DFT results

Si0.5Ge0.5(100)-(2×1), with one H on each dimer atom versus methylated amorphous SiO2 (a model of SiOCH), with 2.8 Si-CH3 and 1.4 OH per nm², initial uptake of tricarbonyl(2,3-dimethylbutadiene)ruthenium with no inhibitor, precursor at 10 Pa by transition-state theory on rev-vdW-DF2//r²SCAN+rVV10 (no better than guessing on published processes) (remark: this method missed its lab check on sticking probabilities; first steps on ideal surfaces, not a film's selectivity; one patch of a glass that a learned potential made; the limits are for a further step that takes 1 s or no time; the slab may have a lower form; this approach missed its lab check on selectivity; uptake on H-terminated SiGe may be too low; uptake on SiOCH may be too low) -> lower bound on log10 of the ratio of the uptake rate on H-terminated SiGe to that on SiOCH at 250 °C -2.4, lower bound on log10 of the ratio of the uptake rate on H-terminated SiGe to that on SiOCH at 350 °C -1.6, upper bound on log₁₀[r_uptake(H-terminated SiGe)/r_uptake(SiOCH)] at T = 250 °C 0.0, upper bound on log₁₀[r_uptake(H-terminated SiGe)/r_uptake(SiOCH)] at T = 350 °C 0.8